Formula, Symmetry, Theory, Remark, Energy relative to the P4/mmm structure [meV/atom]
orthorhombic Sr₂ZrTiO₆, Pmm2, LDA+U, doubtful: it includes the strain energy of another functional's geometry, 0.95
Ba2ZrTiO6, Fm-3m, LDA, doubtful: it includes the strain energy of another functional's geometry, -13.71
Ba2SnTiO6, Fm-3m, LDA, doubtful: it includes the strain energy of another functional's geometry, -9.18
cubic BiSb, Fm-3m, PBEsol+D3(BJ), doubtful: it includes the strain energy of another functional's geometry, -20.13